Relaxed structures from a DFT study of atomic Br adsorbed on Si-terminated TaSi2(10-12) precovered with 7.9 Br per nm²

They can include metastable forms and reference structures, such as a clean host or a free molecule. Learned potentials proposed many of the starting structures, and made any amorphous part.

A slab (Br13Si60Ta27), relaxed in rev-vdW-DF2 with the first 45 atoms held:
100
Lattice="14.3049 0 0 -4.6427 10.6756 0 0 0 22.5" pbc="T T F"
Si 10.787 1.638 6
Si 6.519 2.264 6.038
Si -0.298 5.197 6
Si 9.74 5.822 6.038
Si 2.923 8.755 6
Si -1.344 9.381 6.038
Si 13.721 0.529 6.488
Si 2.636 4.087 6.488
Si 5.857 7.646 6.488
Ta 8.317 0.564 6.88
Si 4.068 1.101 6.86
Ta 11.538 4.123 6.88
Si 7.289 4.66 6.86
Ta 0.454 7.681 6.88
Si 10.509 8.218 6.86
Ta 0.257 3.004 7.31
Ta 3.478 6.563 7.31
Ta 6.698 10.121 7.31
Ta 1.67 0.107 7.74
Ta 4.891 3.665 7.74
Ta 8.112 7.224 7.74
Si 9.069 3.049 7.759
Si -2.015 6.607 7.759
Si 1.205 10.166 7.759
Si 12.182 1.921 8.132
Si 1.098 5.48 8.132
Si 4.319 9.038 8.132
Si 6.761 2.045 8.581
Si 2.493 2.671 8.62
Si 9.981 5.604 8.581
Si 5.714 6.229 8.62
Si -1.103 9.162 8.581
Si 8.935 9.788 8.62
Si 9.695 0.936 9.069
Si -1.389 4.494 9.069
Si 1.831 8.053 9.069
Si 0.042 1.508 9.442
Si 3.263 5.067 9.442
Si 6.483 8.625 9.442
Ta 4.291 0.971 9.461
Ta 7.512 4.53 9.461
Ta 10.733 8.088 9.461
Ta 10.536 3.411 9.891
Ta -0.548 6.97 9.891
Ta 2.672 10.528 9.891
Ta 0.853 4.045 10.233
Ta 11.955 0.519 10.304
Si 5.052 3.472 10.297
Si 8.263 7.008 10.321
Ta 4.092 7.623 10.319
Si -2.782 10.583 10.356
Si 8.184 2.319 10.682
Si 11.376 5.868 10.691
Si 0.29 9.429 10.69
Si 2.743 2.471 11.112
Si 4.919 10.215 11.141
Si 9.124 9.562 11.216
Si 12.767 3.069 11.319
Si 5.89 6.019 11.277
Si 1.679 6.62 11.269
Si 5.677 1.355 11.687
Si 8.882 4.899 11.724
Si -2.177 8.477 11.775
Ta 3.496 4.909 11.957
Ta 6.731 8.558 11.951
Ta 0.352 1.436 12.06
Si 10.406 1.961 12.141
Si -0.818 5.5 12.139
Si 2.429 8.998 12.055
Ta 6.524 3.763 12.386
Ta 9.762 7.33 12.391
Ta 3.276 0.309 12.562
Ta 7.943 0.8 12.786
Si 1.098 4.317 12.79
Si 11.991 0.351 12.945
Ta 11.104 4.461 12.865
Ta 0.077 7.985 12.875
Si 4.425 8.007 12.927
Si 4.23 2.742 13.189
Si -3.734 9.86 13.159
Si 7.371 6.336 13.254
Si 8.767 3.104 13.485
Si 0.966 10.318 13.463
Si -2.273 6.739 13.746
Si 5.282 10.098 13.844
Si 1.958 2.424 13.933
Br 3.813 6.207 14.29
Si 13.491 1.488 14.36
Br 9.362 8.614 14.748
Br -1.539 3.641 14.916
Br 5.654 3.403 15.018
Br -1.892 10.227 15.126
Br 0.859 7.518 15.206
Br 6.89 0.271 15.286
Br 9.608 4.22 15.295
Br 7.025 6.501 15.529
Br 1.992 3.028 16.111
Br -2.351 6.761 16.062
Br 5.567 9.806 16.084
Br 13.544 0.731 16.48

A slab (Br13Si60Ta27), relaxed in rev-vdW-DF2 with the first 45 atoms held:
100
Lattice="14.3049 0 0 -4.6427 10.6756 0 0 0 22.5" pbc="T T F"
Si 10.787 1.638 6
Si 6.519 2.264 6.038
Si -0.298 5.197 6
Si 9.74 5.822 6.038
Si 2.923 8.755 6
Si -1.344 9.381 6.038
Si 13.721 0.529 6.488
Si 2.636 4.087 6.488
Si 5.857 7.646 6.488
Ta 8.317 0.564 6.88
Si 4.068 1.101 6.86
Ta 11.538 4.123 6.88
Si 7.289 4.66 6.86
Ta 0.454 7.681 6.88
Si 10.509 8.218 6.86
Ta 0.257 3.004 7.31
Ta 3.478 6.563 7.31
Ta 6.698 10.121 7.31
Ta 1.67 0.107 7.74
Ta 4.891 3.665 7.74
Ta 8.112 7.224 7.74
Si 9.069 3.049 7.759
Si -2.015 6.607 7.759
Si 1.205 10.166 7.759
Si 12.182 1.921 8.132
Si 1.098 5.48 8.132
Si 4.319 9.038 8.132
Si 6.761 2.045 8.581
Si 2.493 2.671 8.62
Si 9.981 5.604 8.581
Si 5.714 6.229 8.62
Si -1.103 9.162 8.581
Si 8.935 9.788 8.62
Si 9.695 0.936 9.069
Si -1.389 4.494 9.069
Si 1.831 8.053 9.069
Si 0.042 1.508 9.442
Si 3.263 5.067 9.442
Si 6.483 8.625 9.442
Ta 4.291 0.971 9.461
Ta 7.512 4.53 9.461
Ta 10.733 8.088 9.461
Ta 10.536 3.411 9.891
Ta -0.548 6.97 9.891
Ta 2.672 10.528 9.891
Ta 11.941 0.517 10.332
Si 5.057 3.436 10.323
Ta 0.877 4.077 10.335
Si 8.307 7.027 10.35
Ta 4.091 7.638 10.273
Si -2.823 10.59 10.33
Si 8.159 2.317 10.7
Si 11.359 5.864 10.662
Si 0.315 9.421 10.693
Si 1.729 6.664 11.09
Si 4.893 10.195 11.118
Si 5.915 5.975 11.167
Si 2.701 2.47 11.288
Si 12.753 3.02 11.348
Si 9.131 9.577 11.262
Si 8.863 4.921 11.691
Si -2.189 8.5 11.744
Si 5.667 1.352 11.765
Ta 3.566 4.996 11.925
Ta 6.653 8.526 11.942
Ta 0.323 1.416 12.032
Si -0.842 5.394 11.998
Si 10.303 1.991 12.123
Si 2.53 8.983 12.078
Ta 3.334 0.2 12.416
Ta 6.568 3.783 12.406
Ta 9.731 7.334 12.585
Ta 7.918 0.781 12.788
Ta 11.063 4.501 12.832
Si 4.372 7.453 12.842
Ta 0.158 7.854 12.802
Si 1.25 4.86 12.94
Si 11.591 0.22 13.054
Si 7.309 6.36 13.1
Si -3.684 9.97 13.241
Si 4.234 2.817 13.282
Si -2.182 6.763 13.443
Si 0.957 10.193 13.472
Si 8.828 3.054 13.719
Si 4.939 9.653 13.783
Si 2.341 6.765 13.912
Si 13.145 1.39 14.284
Br 1.135 2.94 14.307
Br 9.205 8.834 14.816
Br 6.328 5.206 14.861
Br 9.746 5.705 14.9
Br 12.247 3.498 14.98
Br -2.054 10.582 15.036
Br 6.755 0.302 15.294
Br -0.919 7.32 15.309
Br 4.25 2.796 15.595
Br 9.051 2.635 15.984
Br 5.418 9.193 15.976
Br 2.659 6.367 16.118
Br 13.525 0.895 16.484

A slab (Br13Si60Ta27), relaxed in rev-vdW-DF2 with the first 45 atoms held:
100
Lattice="14.3049 0 0 -4.6427 10.6756 0 0 0 22.5" pbc="T T F"
Si 10.787 1.638 6
Si 6.519 2.264 6.038
Si -0.298 5.197 6
Si 9.74 5.822 6.038
Si 2.923 8.755 6
Si -1.344 9.381 6.038
Si 13.721 0.529 6.488
Si 2.636 4.087 6.488
Si 5.857 7.646 6.488
Ta 8.317 0.564 6.88
Si 4.068 1.101 6.86
Ta 11.538 4.123 6.88
Si 7.289 4.66 6.86
Ta 0.454 7.681 6.88
Si 10.509 8.218 6.86
Ta 0.257 3.004 7.31
Ta 3.478 6.563 7.31
Ta 6.698 10.121 7.31
Ta 1.67 0.107 7.74
Ta 4.891 3.665 7.74
Ta 8.112 7.224 7.74
Si 9.069 3.049 7.759
Si -2.015 6.607 7.759
Si 1.205 10.166 7.759
Si 12.182 1.921 8.132
Si 1.098 5.48 8.132
Si 4.319 9.038 8.132
Si 6.761 2.045 8.581
Si 2.493 2.671 8.62
Si 9.981 5.604 8.581
Si 5.714 6.229 8.62
Si -1.103 9.162 8.581
Si 8.935 9.788 8.62
Si 9.695 0.936 9.069
Si -1.389 4.494 9.069
Si 1.831 8.053 9.069
Si 0.042 1.508 9.442
Si 3.263 5.067 9.442
Si 6.483 8.625 9.442
Ta 4.291 0.971 9.461
Ta 7.512 4.53 9.461
Ta 10.733 8.088 9.461
Ta 10.536 3.411 9.891
Ta -0.548 6.97 9.891
Ta 2.672 10.528 9.891
Ta 0.854 4.045 10.232
Ta 11.955 0.519 10.304
Si 5.052 3.472 10.297
Si 8.264 7.009 10.322
Ta 4.092 7.623 10.319
Si -2.783 10.583 10.356
Si 8.185 2.319 10.682
Si 11.376 5.869 10.691
Si 0.29 9.429 10.69
Si 2.744 2.472 11.111
Si 4.919 10.215 11.141
Si 9.125 9.562 11.217
Si 12.766 3.069 11.32
Si 5.89 6.019 11.276
Si 1.678 6.619 11.27
Si 5.677 1.355 11.686
Si 8.882 4.899 11.724
Si -2.178 8.478 11.775
Ta 3.495 4.908 11.958
Ta 6.731 8.558 11.951
Ta 0.353 1.436 12.061
Si 10.406 1.961 12.141
Si -0.819 5.502 12.14
Si 2.429 8.998 12.055
Ta 6.525 3.764 12.385
Ta 9.762 7.33 12.392
Ta 3.277 0.31 12.56
Ta 7.943 0.8 12.786
Si 1.096 4.32 12.789
Si 11.992 0.352 12.946
Ta 11.103 4.461 12.866
Ta 0.076 7.987 12.874
Si 4.425 8.007 12.927
Si 4.231 2.741 13.189
Si -3.733 9.86 13.163
Si 7.37 6.335 13.254
Si 8.767 3.104 13.486
Si 0.967 10.319 13.463
Si -2.273 6.74 13.747
Si 5.282 10.098 13.844
Si 1.959 2.429 13.931
Br 3.814 6.207 14.29
Si 13.495 1.486 14.36
Br 9.357 8.612 14.748
Br -1.54 3.638 14.916
Br 5.655 3.404 15.018
Br -1.898 10.217 15.12
Br 0.86 7.52 15.206
Br 6.892 0.272 15.286
Br 9.608 4.222 15.295
Br 7.023 6.5 15.529
Br 1.995 3.027 16.111
Br -2.351 6.759 16.063
Br 5.569 9.806 16.084
Br 13.546 0.729 16.479

A slab (Br13Si60Ta27), relaxed in rev-vdW-DF2 with the first 45 atoms held:
100
Lattice="14.3049 0 0 -4.6427 10.6756 0 0 0 22.5" pbc="T T F"
Si 10.787 1.638 6
Si 6.519 2.264 6.038
Si -0.298 5.197 6
Si 9.74 5.822 6.038
Si 2.923 8.755 6
Si -1.344 9.381 6.038
Si 13.721 0.529 6.488
Si 2.636 4.087 6.488
Si 5.857 7.646 6.488
Ta 8.317 0.564 6.88
Si 4.068 1.101 6.86
Ta 11.538 4.123 6.88
Si 7.289 4.66 6.86
Ta 0.454 7.681 6.88
Si 10.509 8.218 6.86
Ta 0.257 3.004 7.31
Ta 3.478 6.563 7.31
Ta 6.698 10.121 7.31
Ta 1.67 0.107 7.74
Ta 4.891 3.665 7.74
Ta 8.112 7.224 7.74
Si 9.069 3.049 7.759
Si -2.015 6.607 7.759
Si 1.205 10.166 7.759
Si 12.182 1.921 8.132
Si 1.098 5.48 8.132
Si 4.319 9.038 8.132
Si 6.761 2.045 8.581
Si 2.493 2.671 8.62
Si 9.981 5.604 8.581
Si 5.714 6.229 8.62
Si -1.103 9.162 8.581
Si 8.935 9.788 8.62
Si 9.695 0.936 9.069
Si -1.389 4.494 9.069
Si 1.831 8.053 9.069
Si 0.042 1.508 9.442
Si 3.263 5.067 9.442
Si 6.483 8.625 9.442
Ta 4.291 0.971 9.461
Ta 7.512 4.53 9.461
Ta 10.733 8.088 9.461
Ta 10.536 3.411 9.891
Ta -0.548 6.97 9.891
Ta 2.672 10.528 9.891
Ta 0.845 4.049 10.233
Ta 11.94 0.53 10.268
Si 5.045 3.465 10.305
Si 8.265 6.995 10.319
Ta 4.092 7.614 10.32
Si -2.788 10.588 10.347
Si 8.187 2.324 10.69
Si 11.371 5.864 10.724
Si 0.29 9.426 10.693
Si 2.718 2.464 11.119
Si 4.931 10.202 11.129
Si 12.785 3.133 11.24
Si 9.118 9.557 11.184
Si 5.903 5.988 11.256
Si 1.676 6.624 11.283
Si 5.675 1.348 11.697
Si 8.913 4.902 11.758
Si -2.203 8.487 11.767
Ta 6.73 8.504 11.947
Ta 3.501 4.918 11.957
Ta 0.255 1.431 12.056
Si -0.785 5.525 12.095
Si 2.437 9.007 12.07
Si 10.419 1.889 12.159
Ta 6.528 3.746 12.407
Ta 9.728 7.363 12.407
Ta 3.266 0.304 12.542
Si 12.134 0.165 12.816
Ta 7.967 0.807 12.788
Si 1.132 4.273 12.781
Ta 0.051 7.976 12.881
Si 4.426 7.971 12.918
Ta 11.18 4.419 12.953
Si 4.168 2.728 13.195
Si -3.793 9.892 13.184
Si 7.374 6.284 13.266
Si 8.781 3.121 13.493
Si 0.964 10.312 13.466
Si 12.771 2.271 13.812
Si -2.349 6.826 13.764
Si 5.32 10.075 13.804
Si 1.846 2.277 13.953
Br 3.835 6.199 14.306
Br 9.222 8.737 14.769
Br 5.586 3.359 15.032
Br -1.132 4.3 14.995
Br -1.935 10.165 15.073
Br 0.816 7.481 15.218
Br 6.907 0.264 15.281
Br 9.817 4.029 15.34
Br 7.17 6.328 15.555
Br 12.495 1.236 15.876
Br 5.415 9.445 16
Br -2.537 6.982 16.097
Br 1.809 2.754 16.153

A slab (Br12Si60Ta27), relaxed in rev-vdW-DF2 with the first 45 atoms held:
99
Lattice="14.3049 0 0 -4.6427 10.6756 0 0 0 22.5" pbc="T T F"
Si 10.787 1.638 6
Si 6.519 2.264 6.038
Si -0.298 5.197 6
Si 9.74 5.822 6.038
Si 2.923 8.755 6
Si -1.344 9.381 6.038
Si 13.721 0.529 6.488
Si 2.636 4.087 6.488
Si 5.857 7.646 6.488
Ta 8.317 0.564 6.88
Si 4.068 1.101 6.86
Ta 11.538 4.123 6.88
Si 7.289 4.66 6.86
Ta 0.454 7.681 6.88
Si 10.509 8.218 6.86
Ta 0.257 3.004 7.31
Ta 3.478 6.563 7.31
Ta 6.698 10.121 7.31
Ta 1.67 0.107 7.74
Ta 4.891 3.665 7.74
Ta 8.112 7.224 7.74
Si 9.069 3.049 7.759
Si -2.015 6.607 7.759
Si 1.205 10.166 7.759
Si 12.182 1.921 8.132
Si 1.098 5.48 8.132
Si 4.319 9.038 8.132
Si 6.761 2.045 8.581
Si 2.493 2.671 8.62
Si 9.981 5.604 8.581
Si 5.714 6.229 8.62
Si -1.103 9.162 8.581
Si 8.935 9.788 8.62
Si 9.695 0.936 9.069
Si -1.389 4.494 9.069
Si 1.831 8.053 9.069
Si 0.042 1.508 9.442
Si 3.263 5.067 9.442
Si 6.483 8.625 9.442
Ta 4.291 0.971 9.461
Ta 7.512 4.53 9.461
Ta 10.733 8.088 9.461
Ta 10.536 3.411 9.891
Ta -0.548 6.97 9.891
Ta 2.672 10.528 9.891
Ta 11.946 0.518 10.341
Si 5.072 3.449 10.32
Ta 0.865 4.088 10.338
Si 8.293 6.999 10.336
Ta 4.089 7.632 10.275
Si -2.811 10.585 10.342
Si 8.163 2.316 10.712
Si 11.346 5.873 10.669
Si 0.314 9.42 10.703
Si 5.931 5.969 11.149
Si 1.723 6.67 11.097
Si 4.912 10.17 11.115
Si 2.671 2.441 11.18
Si 9.115 9.573 11.278
Si 12.741 3.034 11.364
Si 8.834 4.907 11.666
Si 5.686 1.326 11.757
Si -2.189 8.485 11.751
Ta 3.56 5.001 11.906
Ta 0.324 1.449 12.036
Si -0.849 5.396 12.008
Ta 6.681 8.482 11.988
Si 10.302 1.977 12.136
Si 2.551 8.971 12.074
Ta 3.335 0.216 12.488
Ta 6.562 3.77 12.468
Ta 9.717 7.309 12.542
Ta 7.942 0.754 12.789
Ta 11.035 4.509 12.842
Ta 0.151 7.859 12.807
Si 4.407 7.404 12.859
Si 1.252 4.835 12.953
Si 11.628 0.207 13.055
Si 4.18 2.803 13.114
Si -3.673 9.988 13.143
Si 7.214 6.258 13.2
Si -2.191 6.757 13.45
Si 0.989 10.167 13.478
Si 8.808 3.057 13.732
Si 4.945 9.624 13.769
Si 2.343 6.751 13.906
Si 13.164 1.43 14.265
Br 1.271 2.978 14.404
Br 9.544 5.678 14.876
Br 9.647 8.826 14.873
Br 12.286 3.564 14.974
Br 5.425 3.408 15.053
Br 3.02 0.274 15.164
Br 6.808 0.211 15.312
Br -0.969 7.433 15.305
Br 9.104 2.573 15.978
Br 5.469 9.177 15.955
Br 2.686 6.287 16.1
Br 13.506 0.89 16.454
